DFT results

Calculations on KNb4O6 (P4/mmm) (crystal structure from r2SCAN) with r²SCAN + spin-orbit coupling yield a ballistic-limit conductance per cross-sectional area, current crossing the (001) plane of 0.339 ×10¹⁵ S/m², a ballistic-limit conductance per cross-sectional area, current crossing the (100) plane of 0.372 ×10¹⁵ S/m², a ballistic-limit conductance per cross-sectional area, current crossing the (110) plane of 0.324 ×10¹⁵ S/m², a ballistic-limit conductance per cross-sectional area, current crossing the (101) plane of 0.393 ×10¹⁵ S/m² and a ballistic-limit conductance per cross-sectional area, current crossing the (111) plane of 0.355 ×10¹⁵ S/m².